DFT results

single Mg adatom on clean InP(110), unreacted with the surface by PBEsol (remark: the same calculation in r2SCAN+rVV10 missed its lab check; the intact adatom is only metastable) → binding energy against the free atom (positive if bound) 1.68 eV
single Bi atom adsorbed on W(110) precovered with a (2×1) half monolayer of O in threefold hollows, unreacted with the surface by PBEsol (remark: the same calculation in r2SCAN+rVV10 missed its lab check) → binding energy against the free atom (positive if bound) 3.34 eV
a single Fe adatom on monolayer WS2, unreacted with the surface by rev-vdW-DF2 (remark: the same calculation in r2SCAN+rVV10 missed its lab check) → binding energy against the free atom (positive if bound) 1.95 eV
isolated Sn adatom on the clean p(2×2) buckled-dimer Ge(100) surface, unreacted with the surface by r²SCAN+rVV10 (remark: this method missed its lab check) → binding energy against the free atom (positive if bound) 3.19 eV
one Zn adatom on O/TiN(111) (θ_O = 1 ML, O on the sites of the next N layer), unreacted with the surface by RPBE (remark: the same calculation in r2SCAN+rVV10 missed its lab check; an idealized termination) → binding energy against the free atom (positive if bound) 0.01 eV
single adatom of Fe on a one-layer-thick MoSe2 sheet, unreacted with the surface by PBEsol (remark: the same calculation in r2SCAN+rVV10 missed its lab check) → binding energy against the free atom (positive if bound) 2.40 eV
a single Co adatom on α-cristobalite SiO2(101) with 4.9 single silanols per nm², unreacted with the surface by PBEsol (remark: the same calculation in r2SCAN+rVV10 missed its lab check) → binding energy against the free atom (positive if bound) 0.81 eV
one zinc atom adsorbed on a 1T-phase HfS2 monolayer, unreacted with the surface by rev-vdW-DF2 (remark: the same calculation in r2SCAN+rVV10 missed its lab check) → binding energy against the free atom (positive if bound) 0.16 eV
individual Ti atom on the (111) surface of Rh, unreacted with the surface by r²SCAN+rVV10 (remark: this method missed its lab check; the slab's magnetism may be an artefact) → binding energy against the free atom (positive if bound) 6.20 eV